Simulation summary

crystal, symmetry, case, theory, result
Cd2PI, R3m, "-1.5% biaxial strain in the (0001) plane, other dimensions held", PBE+D3, ΔE vs. the undeformed cell 4.965 meV per atom; average in-plane stress (σxx + σyy)/2 (tensile > 0) -1.639 GPa
SiC3, P-4m2, +3% (001) biaxial strain, PET-MAD-S 1.6+D3(BJ) (machine-learned potential), ΔE vs. the undeformed cell 25.78 meV per atom; average in-plane stress (σxx + σyy)/2 (tensile > 0) 16.67 GPa
WZr4C5, R-3m, "ε_[0001] = -1.5%, uniaxial", MACE-MPA-0 (machine-learned potential), ΔE vs. the undeformed cell 4.065 meV per atom; tension-positive uniaxial stress -6.893 GPa
AlGa2P3, I-4m2, "+1.5% equibiaxial strain in (001), other strain components zero", MACE-MPA-0 (machine-learned potential), ΔE vs. the undeformed cell 5.458 meV per atom; average in-plane stress (σxx + σyy)/2 (tensile > 0) 2.724 GPa
Ti5Ge3, P6_3/mcm, "-3% strain along [1-100], no Poisson relaxation", PET-OMAD-S (machine-learned potential), ΔE vs. the undeformed cell 11.21 meV per atom; tension-positive uniaxial stress -7.875 GPa
paraelectric LiNbO3, R-3c, "+3% biaxial strain in the (0001) plane, other dimensions held", PET-OMAD-S (machine-learned potential), ΔE vs. the undeformed cell 17.83 meV per atom; average in-plane stress (σxx + σyy)/2 (tensile > 0) 8.262 GPa
SnTiMg2O6, R3, -3.6% (10-10) biaxial strain, PET-MAD-S 1.6 (machine-learned potential), ΔE vs. the undeformed cell 26.87 meV per atom; average in-plane stress (σxx + σyy)/2 (tensile > 0) -11.47 GPa
MoTa, R-3m, +3% (0001) biaxial strain, PET-OMAD-S (machine-learned potential), ΔE vs. the undeformed cell 23.35 meV per atom; average in-plane stress (σxx + σyy)/2 (tensile > 0) 7.974 GPa
Si3Ge2Sn, Imm2, -1.2% (001) biaxial strain, PET-OMAD-S (machine-learned potential), ΔE vs. the undeformed cell 2.332 meV per atom; average in-plane stress (σxx + σyy)/2 (tensile > 0) -1.360 GPa
B1 cadmium telluride, -, +1% (001) biaxial strain, SevenNet-l3i5 (machine-learned potential), ΔE vs. the undeformed cell 1.359 meV per atom; average in-plane stress (σxx + σyy)/2 (tensile > 0) 0.738 GPa
WGeSi, I4mm, +1.12% [100]/[001] shear strain, CHGNet 0.3.0 (machine-learned potential), ΔE vs. the undeformed cell 0.157 meV per atom; τ_shear 0.411 GPa
NaNO3 (sodium nitrate), R32, +2.25% [1-100]/[0001] shear strain, GGA-PBE, ΔE vs. the undeformed cell 0.174 meV per atom; τ_shear 0.180 GPa